crystal & theory & remark & interfacial separation [angstrom] \\
\hline
Nb(110) coating on Al-terminated LiAlO₂(101) & r²SCAN+rVV10 & - & 1.79 \\
Al(111) coating on NiGe(210) & r²SCAN+rVV10 & - & 1.74 \\
Ir(001) coating on Y₂O₃(110) & r²SCAN+rVV10 & - & 2.26 \\
Fe(110) coating on corundum-type Al₂O₃(0001) & r²SCAN+rVV10 & - & 1.95 \\
Rh(111) coating on BeAl₂O₄(101) & r²SCAN+rVV10 & - & 1.47 \\
Os(0001) coating on NiSi(210) & r²SCAN+rVV10 & - & 1.78 \\
Os(0001) coating on YF₃(111) & r²SCAN+rVV10 & - & 2.10 \\
Ga(010) on ZrSiO4(101) (zircon structure) & r²SCAN+rVV10 & - & 2.46 \\
Pt(001) coating on KCl(001) & r²SCAN+rVV10 & - & 2.62 \\
Cr(110) on PbWO4(101) (scheelite structure) & r²SCAN+rVV10 & - & 1.27 \\
Ti(0001) coating on AlF₃(101̄0) & r²SCAN+rVV10 & the interface didn't stay intact & 1.25 \\
Pb(001) on HfO2(100) (polar orthorhombic hafnia structure) & r²SCAN+rVV10 & - & 2.84 \\
Pt(111) on ZrO2(100) (polar orthorhombic hafnia structure) & r²SCAN+rVV10 & - & 1.92 \\
Sr(111) coating on LaAlO₃(112̄0) & r²SCAN+rVV10 & - & 1.78 \\
Pd(001) coating on rutile-type TiO₂(110) & r²SCAN+rVV10 & - & 1.83 \\
Au(111) coating on LaInO₃(100) & r²SCAN+rVV10 & - & 2.15 \\
CuAu(101) coating on TiO2-terminated BaTiO₃(001) & r²SCAN+rVV10 & - & 2.24 \\
Cu3Au(111) on BaF2(110) (fluorite structure) & r²SCAN+rVV10 & - & 2.61 \\
Au(111) coating on YPO₄(100) & r²SCAN+rVV10 & - & 2.28 \\
CoAl(110) coating on baddeleyite-type HfO₂(1̄11) & r²SCAN+rVV10 & - & 1.35 \\
CuZn(110) coating on tetragonal zirconia-type HfO₂(101) & r²SCAN+rVV10 & - & 2.36 \\
Ag(111) on Si3N4(10−10) (β-silicon nitride structure) & r²SCAN+rVV10 & - & 2.08 \\
Bi(0001) coating on CaZrO₃(001) & r²SCAN+rVV10 & - & 2.64 \\
Ag(111) coating on PbWO₄(101) & r²SCAN+rVV10 & - & 2.43 \\